| Compound | Space group | System | Method | Result |
|---|---|---|---|---|
| LiTiSe2 | P-3m1 | at 4 GPa | DFT-LDA | mean atomic volume 16.2 A^3/atom |
| Ni₆Pd₂Sn₃Sb | Pmm2 | uniaxial [001] strain of +1%, laterally clamped | DFT (PBEsol) | calculated band gap 0.00 eV |
| C₁₄H₁₆Ag₂N₆O₈ | P1̄ | P = 2 GPa | HSE06+D3(BJ) | calculated lowest direct bandgap 4.214 eV |
| Nb₂W₃Sn | Cmmm | using the V₂W₃Sn cell parameters | DFT (r2SCAN) | density of states N(E) averaged over approximately EF ± 0.2 eV 0.502 states/eV per atom |
| InGaS₃ | R3m | - | r2SCAN+D3(BJ) | average electron effective mass 0.27 mₑ |
| Ti₃TaCo₄ | R3̄m | - | BEEF-vdW | formation energy -0.29 eV atom⁻¹ |
| FeCoNi₄ | C2/m | - | DFT (PBEsol) | magnetic moment 1.10 μB/atom |
| SbNO2F6 | Cmmm | - | r2SCAN+D3(BJ) | calculated density 3.625 g/cm³ |